Simulation summary

Compound; Space group; Case; Functional; Remark; Maximum zone-center phonon frequency (no LO-TO splitting) [cm⁻¹]
GdTaO4; P2/c; +4.5% shear strain between [010] and [100]; DFT-PBEsol; without LO-TO splitting; 794
Zr2AlC; P6_3/mmc; on the lattice of Nb2AlC; PET-OMat-S (machine-learned potential); without LO-TO splitting; 650
La2Rh3Ge; R-3m; -4.5% biaxial strain in the (0001) plane; DFT (r2SCAN); without LO-TO splitting; 270
KBaAs; F-43m; -; WC; without LO-TO splitting; 130
La6TeS12; R-3; -; DFT-PBEsol; without LO-TO splitting; 295
AcKSe2; R-3m; -1% biaxial strain in the (0001) plane; DFT-PBEsol; without LO-TO splitting; 149
MgYSn2; P4/mmm; -; PET-MAD-S 1.6 (machine-learned potential); without LO-TO splitting; 215
ZrMoSn2S8; C2/m; -; DFT (r2SCAN); without LO-TO splitting; 339
ordered NaAl0.5Ga0.5S2; I-4; -; PET-OMAD-S (machine-learned potential); without LO-TO splitting; 443
HfTi5Mo2Ga4; C2/m; +2.4% biaxial strain in the (001) plane, other dimensions held; DFT-PBEsol; without LO-TO splitting; 280
InAl5AsSb5; P3m1; +1.5% biaxial strain in the (11-20) plane; DFT-PBEsol; without LO-TO splitting; 344
MoCuZn2; P4/mmm; -; HISS; without LO-TO splitting; 238